First-principles data

r2SCAN run on HfCd₃Mg₃O₈ in C2/m, monoclinic finished: mean high-frequency relative permittivity = 3.936, static refractive index n(0) averaged over directions = 1.984
PBEsol run on ZnHg₂PbS₄ in I4̄2m, tetragonal (remark: doubtful) finished: mean high-frequency relative permittivity = 8.198, static refractive index n(0) averaged over directions = 2.863